Q: What does HSE06 ΔSCF on r2SCAN geometries give for a missing zinc atom in sphalerite ZnSe (charge -2, atom: Zn with 4 Se at 2.38 to 2.49 Å, 3.9 Å from the defect) (remark: such values missed their lab check, which had only other elements)?
A: The Zn 2p core-level binding energy shift from the defect-free crystal is -0.81 eV.

Task: estimate the LAK ΔSCF on r2SCAN geometries result for a Zn atom (with a share of the trapped electrons; neighbours O at 1.91 and 1.97 Å; nearest metal Ga at 2.49 Å; 1.5 Å from the defect) at an O vacancy (charge 0; the missing O was bonded to 2 In, 1 Ga and 1 Zn; nearest metals Zn at 1.5 Å, Ga at 1.6 Å, In at 2.7 Å, In at 2.7 Å and Zn at 3.2 Å) in non-crystalline In–Ga–Zn oxide with [In]:[Ga]:[Zn] = 2:1:2 (remark: not checked against measurements; a learned potential made the glass).
Answer: Zn 2p XPS binding energy shift vs. the mean over Zn atoms in the defect-free film 0.15 eV